DFT results

Task: estimate the r2SCAN+rVV10 result for a surface Si atom (bonded to H and 2 Si, and to C of the adsorbate; 1.4 Å below the adsorbate-free surface's top heavy atom) beside reacted CO (inserted into a surface Si-Si bond) on Si(100)-(2×1), with one OH and one H on each dimer, and every OH on the same side of the row (coverage 0.85 per nm²) (remark: other products may be lower).
Answer: r(Si-H) 1.49 Å, d_Si-Si 2.35 Å and Si–C bond length to the adsorbate 1.94 Å